Simulation summary

When the reaction Hf(NMe2)4 → C8H23HfN4* + H* (by C-H scission; Hf(NMe2)4 = tetrakis(dimethylamido)hafnium) at a full inhibitor layer of ethanol (bound by EtOH → C2H5O* + ½ H2; 5.7 per nm²) on clean Ru(0001) surface (1.57 nm² surface unit cell) is calculated with r2SCAN+rVV10 (remark: the inhibitors move aside, over an unknown barrier), the QTAIM charge of the reacting Ru atom at the transition state is 0.09 e, the QTAIM charge of the reacting C atom at the transition state is 0.24 e and the QTAIM charge of the reacting H atom at the transition state is -0.12 e.